Computed values

We ran transition-state theory on ωB97M-V//r2SCAN+rVV10 on the reaction O-H* + Si3H8 → O-SiH(SiH3)2* + H2 on amorphous HfO2 with 6.7 OH per nm² (1.19 nm² cell, gas at 10 Pa) (remark: r2SCAN+rVV10 missed its lab check on sticking probabilities; one patch of a glass that a learned potential made) and found that its log10 of the net rate per site in s⁻¹ at 150 °C, for this reaction in the absence of competing ones is -4.8, its log10 of the net rate per site in s⁻¹ at 250 °C, for this reaction in the absence of competing ones is -4.2, its log10 of the net rate per site in s⁻¹ at 350 °C, for this reaction in the absence of competing ones is -3.8 and its log10 of the net rate per site in s⁻¹ at 450 °C, for this reaction in the absence of competing ones is -3.5.

When the reaction MoO2Cl2 → MoO2Cl* + Cl* at a full inhibitor layer of hexafluoroacetylacetone (enol) (bound by Hhfac → C5HO2F6* + ½ H2; 2.8 per nm²), less one molecule per cell, on pristine TiN(100) (1.78 nm² cell, gas at 10 Pa) is calculated with transition-state theory on r2SCAN+rVV10 (remark: not checked against measurements; its electronic state is in doubt; the product can fall back, so it assumes a further step that takes 1 s; with estimated vibrations), the log10 of the net rate per site in s⁻¹ at 250 °C, for this reaction in the absence of competing ones is -3.9, the log10 of the net rate per site in s⁻¹ at 400 °C, for this reaction in the absence of competing ones is -2.8 and the log10 of the net rate per site in s⁻¹ at 550 °C, for this reaction in the absence of competing ones is -2.1.

When bis(1-dimethylamino-2-propoxo)nickel adsorbed on a full inhibitor layer of (dimethylamino)trimethylsilane (bound by SiMe3(NMe2) + H* → SiC3H9* + C2H7N; 0.7 per nm²) on methylated amorphous SiO2 (a model of SiOCH), with 2.8 Si-CH3 and 1.4 OH per nm² (1.45 nm² cell) is calculated with r2SCAN+rVV10 (remark: one patch of a glass that a learned potential made; the slab may have a lower form), the shortest distance from the molecule's Ni to the surface's H is 2.52 Å, the height of the precursor's Ni relative to the undisturbed layer's topmost non-H atom is 0.2 Å and the net Bader charge on the adsorbed molecule is 0.03 e.

When the reaction [C6H6N]* + MoF6 → F* + [C6H6N]MoF5* at a full inhibitor layer of aniline (bound by aniline → C6H6N* + ½ H2; 2.6 per nm²) on bare Mo(110) (1.54 nm² cell) is calculated with r2SCAN+rVV10, the Bader partial charge on the reacting N atom in the transition-state structure is -1.24 e and the Bader partial charge on the reacting F atom in the transition-state structure is -0.70 e.